[r²SCAN-D4/SMD//B3LYP-D4 with no outer waters] aqueous ligand substitution [MoF5(H2O)]²⁻ + F⁻ → [MoF6]³⁻ + H2O (remark: the same calculation in ωB97M-V/SMD missed its lab check; the method's mean absolute error on like measurements is 8.8 log units): log10 of the binding constant at 25 °C = 8.7
[transition-state theory on ωB97M-V//r²SCAN+rVV10] amorphous SiO2 with 4.1 OH/nm², reaction Mo(CO)6 → Mo(CO)5* + CO at a full inhibitor layer of butanoic acid (bound by nPrCOOH + OH* → C4H7O2* + H2O; 3.4 per nm²), less one molecule per cell,, A = 1.45 nm², P = 10 Pa (remark: not checked against measurements; one patch of a glass that a learned potential made; the slab has a lower form; with estimated vibrations): log10 of the net rate per site in s⁻¹, ignoring competing reactions (150 °C) = -8.0, log10 of the net rate per site in s⁻¹, ignoring competing reactions (250 °C) = -6.6, log10 of the net rate per site in s⁻¹, ignoring competing reactions (350 °C) = -5.6
[r2SCAN meta-GGA] non-crystalline InGaZnO4, Zn atom (bonded to 4 O; 3.24 Å from the defect) at an O vacancy holding one H (charge -1; as H on metal; the missing O was bonded to 3 In and 1 Ga; nearest metals Ga at 1.5 Å, Zn at 1.9 Å, Ga at 2.2 Å, Zn at 3.2 Å and Ga at 3.3 Å) (remark: such values missed their lab check; a learned potential made the glass; metals trap two of the electrons, and in HSE06 such forms are almost never as stable as charge +1): quadrupole coupling C_Q of ⁶⁷Zn = 30.6 MHz, field-gradient asymmetry η = 0.29
[r2SCAN meta-GGA] magnesium oxide, O-site vacancy neighboring a Mg-site vacancy, most favourable atomic arrangement for each defect charge (remark: not checked against measurements): relaxation volume (charge -2, Fermi level at the valence band top) = 6.1 Å³, relaxation volume (charge -2, Fermi level at the conduction band bottom) = -13.5 Å³, slope of the formation energy with tensile biaxial strain in the (001) plane (charge -2, Fermi level at the valence band top, minimum over orientations) = -105 meV/%, slope of the formation energy with tensile biaxial strain in the (001) plane (charge -2, Fermi level at the valence band top, maximum over orientations) = -79 meV/%, slope of the formation energy with tensile strain under uniaxial stress along [110] (charge -2, Fermi level at the valence band top, minimum over orientations) = -50 meV/%, slope of the formation energy with tensile strain under uniaxial stress along [110] (charge -2, Fermi level at the valence band top, maximum over orientations) = -37 meV/%
[HSE06 on r²SCAN geometries] amorphous indium zinc oxide with an atomic In:Zn ratio of 1:2, Zn atom (bonded to 4 O; to 5 O without the defect; 3.48 Å from the defect) at an O vacancy (charge 0; the missing O was bonded to 2 In and 2 Zn; nearest metals Zn at 1.7 Å, In at 1.8 Å, In at 2.1 Å, Zn at 2.9 Å and Zn at 3.5 Å) (remark: such values missed their lab check; a learned potential made the glass; it may ionize in a larger cell): quadrupole coupling C_Q of ⁶⁷Zn = -17.9 MHz
[DFT (PBEsol)] La,Sc-codoped polar orthorhombic (Pca2_1) Hf0.5Zr0.5O2 with La on 3.12% and Sc on 3.12% of the cation sites and compensating vacancies on 1.56% of the O sites, mechanically free, single SQS configuration Hf15Zr15LaScO63, uniform polarization flip, spacer layers turn polar and polar layers turn into spacers (remark: not checked against measurements; another path to the same state is lower): switching barrier = 93.3 meV per formula unit
[harmonic transition-state theory on optB88-vdW//rev-vdW-DF2] reaction NbH3Cp2* → NbH3(cyclo[CCHCHCHCH])(Cp)* + H* on Si-terminated NbSi2(10-12) (remark: the same calculation in rev-vdW-DF2 missed its lab check on barriers; the barrier may be far too high, as the path may not begin at the reactant's lowest pose): log10 of the forward rate constant in s⁻¹ (200 °C) = 9.4, log10 of the forward rate constant in s⁻¹ (300 °C) = 10.0, log10 of the forward rate constant in s⁻¹ (400 °C) = 10.4, log10 of the backward rate constant in s⁻¹ (300 °C, per site at unit coverages) = 3.4, log10 of the reaction probability per collision from the gas (300 °C) = 0.0
[rev-vdW-DF2] hydroxylated α-Al2O3(0001), with 15.3 bridging OH per nm², band of the O-H stretch of hydrogen-bonded OH bonded to two Al (one mode per cell) at the reacting site after the step O-MoF5* + H2O → O-MoF4(OH)* + HF (earlier: MoF6 binds at O-H and loses F as HF), 1.4 nm² cell (remark: such values missed their lab check in r2SCAN+rVV10; the product may have lower forms): harmonic wavenumber = 3600 cm-1
[r²SCAN+rVV10] otherwise H-terminated Si(001)-(2×1), reaction Ga(C2H5)3(g) → Ga(C2H5)2* + C2H5* (dissociative adsorption) at the two atoms of one dimer (bare Si and bare Si), surface cell area 2.36 nm²: length of the new Ga-Si bond in the product = 2.42 Å, length of the new C-Si bond in the product = 1.89 Å
[harmonic transition-state theory on r²SCAN+rVV10//rev-vdW-DF2] the reaction CCCCC* → CCCC* + C* on Mo(110) (remark: the same calculation in rev-vdW-DF2 missed its lab check on barriers): log10 of the forward rate constant in s⁻¹ (200 °C) = 4.4, log10 of the forward rate constant in s⁻¹ (300 °C) = 6.0, log10 of the forward rate constant in s⁻¹ (400 °C) = 7.1, log10 of the backward rate constant in s⁻¹ (300 °C, per site at unit coverages) = -1.2
[r²SCAN+rVV10//rev-vdW-DF2] CH3F adsorbed on the N termination of epsilon-TaN(10-11) (remark: the same calculation in rev-vdW-DF2 missed its lab check): adsorption energy (negative if bound) = -1.00 eV, formation energy (against CH4(g), HF(g) and H2(g)) = 0.20 eV
[r²SCAN + Boltzmann transport with a constant relaxation time] monoclinic Nb2Se [#12], r2SCAN-optimized geometry with lattice parameters b < c < a (remark: this method missed its lab check on Hall coefficients for a constant mean free path): ordinary weak-field Hall coefficient at 295 K (negative if electron-like) (averaged over directions) = -6.33 ×10⁻¹⁰ m³/C
[harmonic transition-state theory on optB88-vdW//rev-vdW-DF2] *CHOH → *COH + *H over Rh(211) (remark: the same calculation in rev-vdW-DF2 missed its lab check on barriers; no saddle, as the path falls straight to the products): log10 of the forward rate constant in s⁻¹ (200 °C) = 8.8, log10 of the forward rate constant in s⁻¹ (300 °C) = 9.6, log10 of the forward rate constant in s⁻¹ (400 °C) = 10.2, log10 of the backward rate constant in s⁻¹ (300 °C, per site at unit coverages) = 5.2
[transition-state theory on optB88-vdW//r²SCAN+rVV10] W(110) (clean surface), bis(ethylbenzene)molybdenum adsorbed on a full inhibitor layer of bis(dimethylamino)dimethylsilane (bound by SiMe2(NMe2)2 → SiC4H12N* + C2H6N*; 1.3 per nm²), less one molecule per cell,, A = 1.48 nm², P = 10 Pa (remark: not checked against measurements; a structure isn't fully relaxed; crowded by its periodic images; with estimated vibrations): log10 of the equilibrium fractional coverage by the intact molecule, ignoring reactions (250 °C) = 0.0
[harmonic transition-state theory on rev-vdW-DF2] elementary step Si2H6(ads) + F(ads) → SiH3SiH2(ads) + HF(ads) on CsCl-type RuSi(110) with Ru/Si termination (remark: this method missed its lab check on barriers; a bond is so stretched that an adsorbate may be little more than its pieces): log10 of the backward rate constant in s⁻¹ (300 °C, per site at unit coverages) = 8.6
[ωB97M-V/SMD//B3LYP-D4] aqueous cleavage of the Si-O bond of Si(OH)3-OB(OH)3⁻ (a cluster model of borosilicate glass) by F⁻, microsolvated by 3 extra waters, 1 mol/L etchant, associative route (remark: this method missed its lab check; continuum solvation is poor at so high a charge): Gibbs energy of the reactant complex relative to the separated reactants (25 °C) = 20.3 kJ/mol, Gibbs energy of the first transition state relative to the separated reactants (Si-F forms, 25 °C) = 56.6 kJ/mol, Gibbs energy of the first intermediate relative to the separated reactants (adduct, 25 °C) = 51.1 kJ/mol, Gibbs energy of the second intermediate relative to the separated reactants (adduct, 25 °C) = 75.3 kJ/mol, Gibbs energy of the third transition state relative to the separated reactants (Si-O breaks, 25 °C) = 81.0 kJ/mol, Gibbs energy of the product complex relative to the separated reactants (25 °C) = 39.8 kJ/mol
[LAK + Landauer transport] interstitial C at the Σ11 (113)[1-10] symmetric tilt grain boundary in fluorite CoSi2, 1.07 solute atoms per nm² (remark: the same calculation in r2SCAN missed its lab check on pure metals' clean boundaries; may not be converged): specific resistance added to the clean boundary's = 0.090 fΩ m², specific resistance = 2.16 fΩ m², mean electron reflection probability = 63.1 %, Landauer conductance per area = 0.2928 ×10¹⁵ S/m²
[ωB97M-V//ωB97X-D3(BJ)] the gas-phase dissociation GaMe2(hfac) → GaMe(hfac) + CH3, hfac: hexafluoroacetylacetonato (remark: not checked against measurements): bond dissociation energy at 0 K = 3.01 eV
[CCSD(T)//PBE0-D3(BJ)] gas-phase reaction SnH3(iPr) → SnH4 + propene (remark: not checked against measurements): reaction enthalpy at 298 K = 90.4 kJ/mol
[optB88-vdW//rev-vdW-DF2] W(CH3)5(a) → W(CH3)4(a) + CH3(a) at the Si-terminated WSi2(112) surface, tetragonal polymorph (remark: this method puts whole depositions too far uphill): reaction energy (each species adsorbed separately) = -2.19 eV
[HSE06 hybrid DFT] monoclinic InAl7N8 [#8], H substituting for N, ordered alloy, Wyckoff position 4b coordinated by 3 Al and 1 In atoms at 1.92 Å on average, using elemental reservoirs (remark: not checked against measurements): formation energy with Fermi level in mid gap = 3.80 eV, most stable charge with Fermi level in mid gap = 2 e, formation energy with Fermi level at valence band top (charge +2) = -0.75 eV, formation energy with Fermi level at valence band top (charge 0) = 4.21 eV
[r2SCAN meta-GGA] HfRuP [P-62m], r2SCAN structure: ballistic conductance per area (across the (0001) plane) = 0.723 ×10¹⁵ S/m², ballistic conductance per area (across the (10-10) plane) = 0.279 ×10¹⁵ S/m², ballistic conductance per area (across the (11-20) plane) = 0.279 ×10¹⁵ S/m², ballistic conductance per area (across the (10-11) plane) = 0.631 ×10¹⁵ S/m²
[r²SCAN + Boltzmann transport] AlB2-type scandium diboride (remark: this method missed its lab check): phonon-limited resistivity at 295 K (along a) = 8.16 μΩ cm, phonon-limited resistivity at 295 K (along c) = 9.03 μΩ cm, phonon-limited resistivity at 295 K (averaged over directions) = 8.43 μΩ cm
[ωB97M-V//ωB97X-D3(BJ)] the gas-phase dissociation RuCpEt(CO)2 → RuCpEt(CO) + CO (remark: not checked against measurements): bond dissociation energy at 0 K = 1.37 eV